Simulation summary

hcp Ru (10-13)[1-210] symmetrical tilt grain boundary containing W, substitutional solute on the Ru site, 2.25 atoms nm⁻²; r²SCAN; minimum W-Ru distance 2.70 Å; Bader charge of the W solute 0.89 e; grain boundary expansion relative to the clean boundary, measured along the boundary normal 0.02 Å